Computed values

* gallium nitride (GaN), Al_Ga–Be_Ga, charge 0, spin 1/2, about Cs symmetry, nucleus: Be with 3 N at 1.71 Å, part of the defect, 2.68 Å from the atom with the most spin: PBEsol on HSE06 geometries isotropic ⁹Be hyperfine coupling a -0.30 MHz, axial ⁹Be hyperfine coupling b (A∥ = a + 2b) -0.31 MHz, quadrupole coupling eQVzz/h of ⁹Be 1.96 MHz, net spin on the atom (in its Voronoi cell) 0.004 electrons
* h-BN (space group P63/mmc), Be on B's site next to Be on B's site, at the measured lattice, charge 0, spin 1, about C1 symmetry, nucleus: Be with 3 N at 1.60 to 1.65 Å, part of the defect, 1.6 Å from the atom with the most spin: DD-PBE0 on HSE06 geometries isotropic ⁹Be hyperfine coupling a 5.00 MHz, axial ⁹Be hyperfine coupling b (A∥ = a + 2b) -0.70 MHz, quadrupole coupling eQVzz/h of ⁹Be 1.51 MHz, net spin on the atom (in its Voronoi cell) 0.007 electrons